DFT results

HfRuI2Br4 (C2/m, #12) by DFT-LDA => frequency of the highest optical mode at Γ in the computed cell 258.7 1/cm
Ga5AlNP5 (Cm) by GFN1-xTB (tight binding) => frequency of the highest optical mode at Γ in the computed cell 432.1 1/cm
Lu-Ag-Cu-Zn compound LuAgCuZn3 (Amm2, #38) by PET-MAD-S 1.6 (machine-learned potential) => frequency of the highest optical mode at Γ in the computed cell 263.0 1/cm
potassium aluminum thallium telluride (K2AlTlTe4) (I-42m, #121) by HSE06 hybrid DFT => frequency of the highest optical mode at Γ in the computed cell 300.9 1/cm, ΔE_mix vs. I4/mcm KTlTe2 and I4/mcm KAlTe2 5.041 meV atom⁻¹
Au2SnGeAs2 (P1) by SevenNet-l3i5 (machine-learned potential) => frequency of the highest optical mode at Γ in the computed cell 236.4 1/cm, ΔE_mix vs. C2 AuSnAs and C2 AuGeAs 5.579 meV atom⁻¹
Pb3STeSe (Cmcm, #63) by DFT (PBEsol) => frequency of the highest optical mode at Γ in the computed cell 176.9 1/cm
Nb-Ru-Zn compound Nb2RuZn (P4/mmm, #123) by PET-OMAD-S (machine-learned potential) => frequency of the highest optical mode at Γ in the computed cell 224.1 1/cm
SrOsRuO6 (P312) by r2SCAN meta-GGA => frequency of the highest optical mode at Γ in the computed cell 693.6 1/cm
Sb2InGaS6 (R3) by PET-OMat-S (machine-learned potential) => frequency of the highest optical mode at Γ in the computed cell 311.3 1/cm
barium strontium copper oxide (BaSrCu4O6) (C2/m, #12) by DFT (PBEsol) (remark: doubtful: differences from other cells or methods may come from unequal k-meshes, smearings or other settings) => frequency of the highest optical mode at Γ in the computed cell 614.6 1/cm
BaSrCa2O4 (P4/mmm) by r2SCAN meta-GGA => frequency of the highest optical mode at Γ in the computed cell 384.7 1/cm
sodium zirconium chloride (Na2ZrCl6) (I4/m, #87) by PET-MAD-S 1.6 (machine-learned potential) => frequency of the highest optical mode at Γ in the computed cell 332.3 1/cm
strontium gallium telluride (SrGa2Te4) (I422, #97) by r2SCAN meta-GGA => frequency of the highest optical mode at Γ in the computed cell 233.8 1/cm
ZrPt2S4Se2 (Cm) by rev-vdW-DF2 (remark: doubtful: the cells may differ in a second way, such as a distortion that only some of them made, so their differences needn't come from the stated change) => frequency of the highest optical mode at Γ in the computed cell 363.9 1/cm
CaScPO (Pmma, #51) by SG4 => frequency of the highest optical mode at Γ in the computed cell 532.9 1/cm
SiGe3S4Se4 (P1) by r²SCAN+D3(BJ) => frequency of the highest optical mode at Γ in the computed cell 532.1 1/cm, ΔE_mix vs. P21/c SiSSe and P21/c GeSSe 0.529 meV atom⁻¹
barium aluminum indium oxide (Ba2Al3InO8) (P3, #143) by MACE-MPA-0 (machine-learned potential) => frequency of the highest optical mode at Γ in the computed cell 925.5 1/cm
sodium lithium telluride (NaLiTe) (F-43m, #216) by DFT (PBEsol) => frequency of the highest optical mode at Γ in the computed cell 299.2 1/cm, ΔE_mix vs. Fm-3m Li2Te and Fm-3m Na2Te 49.57 meV atom⁻¹
molybdenum tungsten oxide (Mo3WO12) (Pm, #6) by PET-OMAD-S (machine-learned potential) => frequency of the highest optical mode at Γ in the computed cell 1004 1/cm
LaAuS3 (P21/m) by r2SCAN meta-GGA => frequency of the highest optical mode at Γ in the computed cell 351.4 1/cm
Y2B2O4SeS (Cm) by HSE06 hybrid DFT => frequency of the highest optical mode at Γ in the computed cell 1522 1/cm, ΔE_mix vs. Cmc21 YBO2Se and Cmc21 YBO2S 6.019 meV atom⁻¹
manganese nickel oxide (MnNiO2) (Cmmm, #65), fixed MgNiO2 cell by SevenNet-0 (machine-learned potential) => frequency of the highest optical mode at Γ in the computed cell 399.4 1/cm
SiGeS3Se (P1) by rVV10 (remark: doubtful: it relaxed to a cell whose proportions differ from the given one's by over 8%) => frequency of the highest optical mode at Γ in the computed cell 518.2 1/cm, ΔE_mix vs. Cm Si2S3Se and Cm Ge2S3Se 5.435 meV atom⁻¹
LaCo2NiC (P4/mmm) by PET-OMat-S (machine-learned potential) => frequency of the highest optical mode at Γ in the computed cell 485.0 1/cm
CoCd3O4 (Pmmm) by PET-OMat-S (machine-learned potential) => frequency of the highest optical mode at Γ in the computed cell 478.4 1/cm
K3Br2ClF6 (C2/m, #12) by r2SCAN meta-GGA => frequency of the highest optical mode at Γ in the computed cell 461.1 1/cm, ΔE_mix vs. R-3m KClF2 and R-3m KBrF2 0.557 meV atom⁻¹
copper scandium tungsten oxide (CuScW2O8) (C2/c, #15) by DFT (PBEsol) => frequency of the highest optical mode at Γ in the computed cell 853.1 1/cm
Ba2TeBr2 (R-3m, #166) by rVV10 => frequency of the highest optical mode at Γ in the computed cell 125.2 1/cm
AgAu5TaNbS8 (P-4m2, #115) by PET-MAD-S 1.6 (machine-learned potential) => frequency of the highest optical mode at Γ in the computed cell 391.5 1/cm, ΔE_mix vs. P-4m2 Ag6TaNbS8 and P-4m2 Au6TaNbS8 -1.815 meV atom⁻¹
LaSbAs2O8 (I-4, #82) by MACE-MPA-0+D3(BJ) (machine-learned potential) => frequency of the highest optical mode at Γ in the computed cell 773.2 1/cm
rubidium sodium hydride (RbNa5H6) (P-62m, #189) by SevenNet-l3i5 (machine-learned potential) => frequency of the highest optical mode at Γ in the computed cell 990.8 1/cm
LaAuSO2 (P21, #4) by SevenNet-l3i5+D3(BJ) (machine-learned potential) => frequency of the highest optical mode at Γ in the computed cell 557.6 1/cm, ΔE_mix vs. P21/m LaAuO3 and P21/m LaAuS3 195.1 meV atom⁻¹